First-principles data

| crystal | space group | functional | remark | result |
|---|---|---|---|---|
| AgCl₃ | No. 187 | GGA-PBE | - | V/N 34.6 A^3/atom |
| PmNiO₃ | No. 62 | r2SCAN+U | 4f moments left out | magnetization M 0.20 μB per atom |